DFT results

| Formula | Symmetry | Theory | Remark | net magnetic moment μ [μB/atom] |
|---|---|---|---|---|
| Na8Tl3In3Ga2 | R3m | r2SCAN meta-GGA | - | 0.0 |
| ScCoSi2 | Pnma | r2SCAN meta-GGA | - | 0.0 |
| InAl2Sb3 | Imm2 | r²SCAN+rVV10 | - | 0.0 |
| LiH | P63/mmc | DFT (PBE) | - | 0.0 |
| Rb2AgNbS4 | Fddd | r2SCAN meta-GGA | - | 0.0 |
| K5Ag3F12 | P-1 | r2SCAN meta-GGA | - | 0.0 |
| K2SiP2 | Ibam | r²SCAN+rVV10 | - | 0.0 |
| CuHgTeI | Pmma | r²SCAN+rVV10 | - | 0.0 |
| Mg(NH2)Br | C2221 | r²SCAN+rVV10 | - | 0.0 |
| RbMnF5 | Immm | r²SCAN+U | - | 0.0 |
| ThCoSi2 | Cmcm | r2SCAN meta-GGA | - | 0.0 |
| (S4)(PF6)2 | P-1 | r²SCAN+D4 | - | 0.0 |
| LuI3 | R-3 | r²SCAN+D4 | - | 0.0 |
| Eu2Hf2O5S2 | I4/mmm | r2SCAN meta-GGA | the magnetic order is undecided | 1.1 |
| RbPdBr3 | Pm-3m | r2SCAN meta-GGA | - | 0.0 |
| LuAu4 | I4/m | DFT (PBE) | - | 0.0 |
| Rb3K2Fe2F9 | C2/c | r²SCAN+U | - | 0.0 |
| TiFeNiPt | P4/mmm | DFT-LDA | the magnetic order is undecided | 0.3 |
| RbSbF6 | C2/m | DFT (PBE) | - | 0.0 |
| VIrPt2 | P4/mmm | r2SCAN meta-GGA | - | 0.2 |
| LiBe3H7 | C2 | r2SCAN meta-GGA | - | 0.0 |
| Mg2SeS | I-42d | DFT (PBE) | - | 0.0 |
| NiMnO2(OH)2 | P21/c | r²SCAN+rVV10 | - | 0.1 |
| KIrAs | P4/nmm | optB86b-vdW | - | 0.0 |